Simulation summary

One CO molecule in organosilicate glass (SiCOH) with CH3/Si = 2/3 (Si27C18O45H54 model) was studied in transition-state theory on r2SCAN+rVV10 (remark: not checked against measurements; the glass is a bond-switching model; uncertain by an order of magnitude or more; a real film may be far more permeable; in some cells a lower path may be missing, or the top is approximate, as no saddle converged, or one of the path's saddles is unconfirmed, so the barrier may be too low), where its decadic logarithm of the gas permeability coefficient in mol/(m s Pa), low-concentration limit, 25 °C, median of 5 model cells equals -17.8, its decadic logarithm of the gas permeability coefficient in mol/(m s Pa), low-concentration limit, 200 °C, median of 5 model cells equals -16.6 and its decadic logarithm of the gas permeability coefficient in mol/(m s Pa), low-concentration limit, 400 °C, median of 5 model cells equals -16.0.
Within transition-state theory on r2SCAN on r2SCAN+rVV10 geometries, one HCl molecule in amorphous SiO2 of low density (remark: not checked against measurements; the glass is a bond-switching model; may hold only below about 10^5 Pa; uncertain by an order of magnitude or more; a real film may be far more permeable; in some cells the top is approximate, as no saddle converged) is found to have a decadic logarithm of the gas permeability coefficient in mol/(m s Pa), low-concentration limit, 25 °C, median of 5 model cells of -18.4.
One CH4 molecule in amorphous SiCN:H with a hydrogen content of 39 at.% (simulation cell Si36N22C28H54) (at one supercell's bottleneck, with a closest H–H contact of 1.95 Å and its centre 2.11 Å from the nearest atom of the empty host) was studied in transition-state theory on r2SCAN+rVV10 (remark: not checked against measurements; the glass is a bond-switching model; uncertain by an order of magnitude or more; a real film may be far more permeable), where its log10 of that cell's dilute-gas permeability in mol/(m s Pa) at 25 °C equals -19.0, its log10 of that cell's dilute-gas permeability in mol/(m s Pa) at 200 °C equals -17.2 and its log10 of that cell's dilute-gas permeability in mol/(m s Pa) at 400 °C equals -16.2.
Within transition-state theory on r2SCAN+rVV10, one Ar atom in amorphous SiN:H network in which H makes up 20% of the atoms (Si44N62H26 cell) (remark: not checked against measurements; the glass is a bond-switching model; uncertain by an order of magnitude or more; a real film may be far more permeable) is found to have a decadic logarithm of the gas permeability coefficient in mol/(m s Pa), low-concentration limit, 25 °C, median of 5 model cells of -68.6, a decadic logarithm of the gas permeability coefficient in mol/(m s Pa), low-concentration limit, 200 °C, median of 5 model cells of -48.6 and a decadic logarithm of the gas permeability coefficient in mol/(m s Pa), low-concentration limit, 400 °C, median of 5 model cells of -38.4.
Within transition-state theory on PBE0-D3(BJ) on r2SCAN+rVV10 geometries, one He atom in amorphous SiCN:H with a hydrogen content of 21 at.% (simulation cell Si46N32C26H28) (remark: not checked against measurements; the glass is a bond-switching model; uncertain by an order of magnitude or more; a real film may be far more permeable) is found to have a decadic logarithm of the gas permeability coefficient in mol/(m s Pa), low-concentration limit, 25 °C, median of 5 model cells of -23.4, a decadic logarithm of the gas permeability coefficient in mol/(m s Pa), low-concentration limit, 200 °C, median of 5 model cells of -19.6 and a decadic logarithm of the gas permeability coefficient in mol/(m s Pa), low-concentration limit, 400 °C, median of 5 model cells of -17.8.
Within transition-state theory on r2SCAN+rVV10, one CO2 molecule in a-Si4O5N2 (at the bottleneck of one simulation cell, within a ring of 6 Si, 1 N and 5 O, centered 1.97 Å from the nearest atom of the unperturbed glass, shortest contact C···O 2.43 Å) (remark: not checked against measurements; a learned potential made the glass; for the intact gas, which may also react with the glass; uncertain by an order of magnitude or more; a real film may be far more permeable) is found to have a log10 of that cell's dilute-gas permeability in mol/(m s Pa) at 25 °C of -40.2, a log10 of that cell's dilute-gas permeability in mol/(m s Pa) at 200 °C of -31.2, a log10 of that cell's dilute-gas permeability in mol/(m s Pa) at 400 °C of -26.5 and a log10 of that cell's dilute-gas permeability in mol/(m s Pa) at 900 °C of -21.7.
Within transition-state theory on r2SCAN+rVV10, one Kr atom in amorphous SiOCN with 11% H (modelled as Si40O40N18C10H14) (at one cell's bottleneck, in a ring of 11 Si, 2 C, 2 N and 7 O atoms, centred 2.29 Å from the nearest atom of the undisturbed glass, closest contact Kr to H 2.47 Å) (remark: not checked against measurements; the glass is a bond-switching model; uncertain by an order of magnitude or more; a real film may be far more permeable) is found to have a log10 of that cell's dilute-gas permeability in mol/(m s Pa) at 200 °C of -20.2 and a log10 of that cell's dilute-gas permeability in mol/(m s Pa) at 400 °C of -18.4.
One Ne atom in hybrid organosilica glass (SiCOH) with CH2 substituted for one in four bridging oxygens (simulation cell Si32C16O48H32) was studied in transition-state theory on r2SCAN on r2SCAN+rVV10 geometries (remark: not checked against measurements; the glass is a bond-switching model; uncertain by an order of magnitude or more; a real film may be far more permeable), where its decadic logarithm of the gas permeability coefficient in mol/(m s Pa), low-concentration limit, 25 °C, median of 5 model cells equals -18.1, its decadic logarithm of the gas permeability coefficient in mol/(m s Pa), low-concentration limit, 200 °C, median of 5 model cells equals -16.3 and its decadic logarithm of the gas permeability coefficient in mol/(m s Pa), low-concentration limit, 400 °C, median of 5 model cells equals -15.4.